{"formula": "(11-20) AuCu2 surface", "sg": "P-3m1", "case": "film 6.8 angstroms in thickness", "xc": "PBE", "surface energy [J/m2]": 1.14}
{"formula": "(311) Ge-I surface", "case": "8.7 Å film with H-terminated surfaces", "xc": "r2SCAN", "electron affinity χ [eV]": 3.60}
{"formula": "FeCo2", "case": "(0001) slab, ~12 Å thick ({111} of the parent cubic lattice)", "xc": "PW91", "net magnetization [Bohr magnetons per atom]": 1.96}
{"formula": "ordered In0.5Ga0.5As", "sg": "Cm", "experimental value": "In0.5Ga0.5As (alloy, F-43m): band gap = 0.72 eV (polycrystal, 300 K, direct, n = 5e16 to 2.5e18 cm-3, photoconductivity)", "xc": "optB88-vdW", "calculated band gap [eV]": 0.00}